First-principles data

1. carbon adatom on molybdenum (100): r²SCAN+rVV10 (remark: not checked against measurements; probably depends on the cell's size; the slab's magnetism may be an artefact) adsorption energy referenced to the isolated gas-phase atom (negative if bound) -9.028 eV
2. a single Re adatom on Ti(0001): DFT-PBEsol (remark: the same calculation in r2SCAN+rVV10 missed its lab check on metal adatoms; the program warned about an electronic state) adsorption energy referenced to the isolated gas-phase atom (negative if bound) -7.460 eV
3. tin adatom on niobium (110): RPBE (remark: the same calculation in r2SCAN+rVV10 missed its lab check on metal adatoms) adsorption energy referenced to the isolated gas-phase atom (negative if bound) -3.489 eV
4. rhenium adatom on copper (111): r²SCAN+rVV10 (remark: this method missed its lab check on metal adatoms) adsorption energy referenced to the isolated gas-phase atom (negative if bound) -3.130 eV
5. sulfur adatom on tungsten (110): DFT-PBEsol (remark: not checked against measurements) adsorption energy referenced to the isolated gas-phase atom (negative if bound) -6.734 eV
6. isolated Co adatom on Ta(110) with 25% Cr in the top layer: RPBE (remark: the same calculation in r2SCAN+rVV10 missed its lab check on metal adatoms; functionals disagree on its spin; the added element's arrangement is assumed) adsorption energy referenced to the isolated gas-phase atom (negative if bound) -4.431 eV
7. a single Na adatom on TiN(111), with a full layer of NH in the places of the next N: r²SCAN+rVV10 (remark: this method missed its lab check on metal adatoms; an idealized termination) adsorption energy referenced to the isolated gas-phase atom (negative if bound) -1.234 eV
8. a single Pt adatom on monolayer WSe2 under 3% of biaxial tension: r²SCAN+rVV10 (remark: this method missed its lab check on metal adatoms) adsorption energy referenced to the isolated gas-phase atom (negative if bound) -2.947 eV
9. isolated Mn adatom on clean, distorted cubic TaN(100): RPBE (remark: the same calculation in r2SCAN+rVV10 missed its lab check on metal adatoms; a soft, vacancy-free slab, unlike the real crystal) adsorption energy referenced to the isolated gas-phase atom (negative if bound) -1.603 eV
10. a single Ti adatom on Pt(111) under 1.5% of biaxial tension: DFT-PBEsol (remark: the same calculation in r2SCAN+rVV10 missed its lab check on metal adatoms) adsorption energy referenced to the isolated gas-phase atom (negative if bound) -7.507 eV
11. single germanium adatom on a bare InP(110) surface: r²SCAN+rVV10 (remark: not checked against measurements) adsorption energy referenced to the isolated gas-phase atom (negative if bound) -2.594 eV
12. osmium adatom on aluminum (111): r²SCAN+rVV10 (remark: this method missed its lab check on metal adatoms; it's partly embedded in the top layer) adsorption energy referenced to the isolated gas-phase atom (negative if bound) -5.887 eV